Task: estimate the r2SCAN result for Ag2TlBiCl6 (space group R3).
Answer: cell volume per atom 28.4 Å³ per atom

Task: estimate the r²SCAN+D3(BJ) result for P2Te3 (space group C2/m).
Answer: cell volume per atom 27.5 Å³ per atom

Q: What does LDA give for Sr2CdI6 (space group P-31m) (at 4.5 GPa)?
A: The cell volume per atom is 33.4 Å³ per atom.

Task: estimate the r2SCAN result for CoCu2In2 (space group P3m1) (at 16 GPa).
Answer: cell volume per atom 14.6 Å³ per atom

Q: What does PET-OMat-S (machine-learned potential) give for Mg3Y2Mn (space group P4/mmm) (remark: doubtful: it relaxed to a cell whose proportions differ from the given one's by over 8%)?
A: The cell volume per atom is 24.0 Å³ per atom.

Q: What does rVV10 give for HfTiSe4 (space group C2/c)?
A: The cell volume per atom is 24.2 Å³ per atom.

Q: What does PET-OMat-S (machine-learned potential) give for NiIr3Co4 (space group C222)?
A: The cell volume per atom is 12.2 Å³ per atom.

Task: estimate the rev-vdW-DF2 result for HfReB2 (space group Amm2).
Answer: cell volume per atom 11.1 Å³ per atom

Task: estimate the SevenNet-0 (machine-learned potential) result for InZn (space group C2/m).
Answer: cell volume per atom 22.2 Å³ per atom

Task: estimate the LDA result for Ag3TiF7 (space group Cm).
Answer: cell volume per atom 12.3 Å³ per atom

Task: estimate the HSE06 result for LiCd2GaS4 (space group I-42m).
Answer: cell volume per atom 22.8 Å³ per atom

Q: What does MACE-MPA-0 (machine-learned potential) give for Ti3Al5 (space group Pmmm)?
A: The cell volume per atom is 16.0 Å³ per atom.